Simulation summary

According to r²SCAN+U, K2NiCl3F (Immm) has a formation enthalpy of -2.0 eV/atom.
According to r²SCAN, monoclinic Co₂Pt₆V (C2/m) has a formation enthalpy of -0.3 eV/atom.
According to r²SCAN, Li2SrNpSe4 (P2/m) has a formation enthalpy of -1.7 eV/atom.
According to r²SCAN+U, monoclinic Ca₂F₈SrV (P2/m) has a formation enthalpy of -3.9 eV/atom.
At the r²SCAN level, orthorhombic B₄Cr₂Nb (Immm) shows a formation enthalpy of -0.6 eV/atom.
According to r²SCAN+rVV10, K2AgSrCl5 (Cmc21) has a formation enthalpy of -2.1 eV/atom.
According to r²SCAN, tetragonal AlGa₅In (P4/mmm) has a formation enthalpy of 0.1 eV/atom.
At the r²SCAN+rVV10 level, rhombohedral Li₃S₃SeTa (R3m) shows a formation enthalpy of -1.3 eV/atom.
At the r²SCAN level, MnFe2Zn (P4/mmm) shows a formation enthalpy of 0.1 eV/atom.
According to r²SCAN, YRh4B4 (P42/nmc) has a formation enthalpy of -0.6 eV/atom.
At the r²SCAN level, monoclinic Al₂Sc₃Zn₂ (C2/m) shows a formation enthalpy of -0.4 eV/atom.
At the r²SCAN+rVV10 level, monoclinic PbRbS₄Ta (P2₁/m) shows a formation enthalpy of -1.1 eV/atom.
According to r²SCAN, Sr2NiCuAl4 (Amm2) has a formation enthalpy of -0.4 eV/atom.
At the r²SCAN+rVV10 level, monoclinic Au₂S₂Sb (C2/m) shows a formation enthalpy of -0.1 eV/atom.
At the r²SCAN+rVV10 level, C13H9AuCl3N (P-1) shows a formation enthalpy of -0.1 eV/atom.
According to r²SCAN, tetragonal Au₄Ca₂Ga₃In (P4̄m2) has a formation enthalpy of -0.6 eV/atom.
At the r²SCAN level, orthorhombic Pt₃Si shows a formation enthalpy of -0.5 eV/atom. In the lab, Pt3Si (phase not stated) shows a formation enthalpy of -211 kJ/mol (298 K).
According to r²SCAN, trigonal O₉V₂Zn₄ (P3̄c1) has a formation enthalpy of -2.0 eV/atom.
According to r²SCAN, monoclinic Ag₃Ba₆Ge₅ (Cm) has a formation enthalpy of -0.6 eV/atom.
According to r²SCAN+rVV10, orthorhombic FrCuCmS₃ (Cmcm) has a formation enthalpy of -1.4 eV/atom.
At the r²SCAN level, orthorhombic F₆GaKZn (Imma) shows a formation enthalpy of -2.9 eV/atom.
According to r²SCAN, MgIrP (P-62m) has a formation enthalpy of -0.7 eV/atom.
According to r²SCAN, orthorhombic O₃TlV (Pbcm) has a formation enthalpy of -2.1 eV/atom.
According to r²SCAN, monoclinic La₂O₁₃P₄ (C2/c) has a formation enthalpy of -2.9 eV/atom.
At the r²SCAN level, SrSc4Mg5 (P4/mmm) shows a formation enthalpy of 0.0 eV/atom.
At the r²SCAN+rVV10 level, Cs3Sc2NpS6 (C2/m) shows a formation enthalpy of -2.0 eV/atom.
According to r²SCAN, ScRh6Ir (Fm-3m) has a formation enthalpy of -0.4 eV/atom.
At the r²SCAN+U level, tetragonal BaF₄Mn (I4/mcm) shows a formation enthalpy of -3.5 eV/atom.
At the r²SCAN level, tetragonal AlGePt₂Sr (P4/nmm) shows a formation enthalpy of -1.0 eV/atom.
According to r²SCAN, ScIrGa3 (Pm-3m) has a formation enthalpy of -0.7 eV/atom.
According to r²SCAN+U, II-FeNaO₇P₂ has a formation enthalpy of -2.4 eV/atom.
At the r²SCAN+rVV10 level, monoclinic Br₃CsH₂ (C2/c) shows a formation enthalpy of -0.9 eV/atom.